{"formula": "clean RuAl(110) slab", "case": "Ru atom (bonded to 10 C) of intact adsorbed RuCp2, adsorbed at an areal density of 1.00/nm²", "xc": "r2SCAN ΔSCF on r2SCAN+rVV10 geometries", "remark": "not checked against measurements; at best metastable, as a reacted form is lower; a charge-transfer final state, so the main line may lie higher; less sure for a transition metal in a compound", "core-level Ru 3d5/2 binding-energy shift (relative to Ru bonded to 10 C in gaseous RuCp2, after adding the adsorbate-free surface's work function) [eV]": -0.55, "final-state (screening) part of the Ru 3d5/2 shift (relative to Ru bonded to 10 C in gaseous RuCp2, after adding the adsorbate-free surface's work function) [eV]": -1.99}